First-principles data

We ran r2SCAN with HSE06 band edges on N replacing Se in Y<sub>3</sub>CuGeSe<sub>7</sub> (space group P6<sub>3</sub>) (site 6c at 0.09 0.57 0.75) (remark: further charges may be stable) and found that its unpaired-spin count for q = 0 is 1 and its unpaired-spin count for q = -1 is 0.00. We ran r2SCAN+rVV10 on a statistically disordered mixed crystal of AgIn(Te<sub>1−x</sub>Se<sub>x</sub>)<sub>2</sub> (x = 0.75) (space group I-42d) and found that its atomic volume is 29 Å³/atom. We ran DFT (r2SCAN) on a dilute Cu solute in Zr5Sb3S (space group P63/mcm) (remark: it replaces S; with a chemical potential of -2.99 eV for the replaced atom) and found that its dissolution energy from the elemental solute is -0.25 eV. We ran r2SCAN+U on a statistically disordered mixed crystal of YV<sub>x</sub>Cr<sub>1−x</sub>O<sub>3</sub> (x = 0.75) (space group Pnma) and found that its site-averaged size of the atomic-sphere spin moment on vanadium is 1.51 Bohr magnetons and its site-averaged size of the atomic-sphere spin moment on chromium is 2.43 Bohr magnetons. We ran r2SCAN with HSE06 band edges on interstitial O in 2H-YCuO2 (space group P63/mmc) (remark: further charges may be stable) and found that its acceptor ionization energy (0/-) is 1.77 eV, its E<sub>CBM</sub> - E(0/-) is 2.18 eV, its E(-/2-) - E<sub>VBM</sub> is 2.45 eV and its E<sub>CBM</sub> - E(-/2-) is 1.50 eV. When the vacancy–As complex (V<sub>Te</sub>–As<sub>Te</sub>) in cubic CdTe is calculated with hybrid DFT (HSE06) (remark: the host may rearrange around As_Te–v_Te(-1)), the binding energy (n-type limit, E<sub>F</sub> = E<sub>c</sub>, isolated defects minus complex) is 0.19 eV. When a Mg vacancy in MgHgSn<sub>2</sub>P<sub>4</sub> (space group I-4) is calculated with r2SCAN+rVV10 with HSE06 band edges (remark: further charges may be stable), the unpaired-spin count for q = +2 is 0.00, the unpaired-spin count for q = +1 is 1 and the unpaired-spin count for q = -2 is 0.00. We ran hybrid DFT (HSE06) on Al on Hf's site next to Sr on Hf's site in monoclinic HfO2 (space group P21/c) and found that its defect magnetic moment μ in the q = -3 state is 0 Bohr magnetons.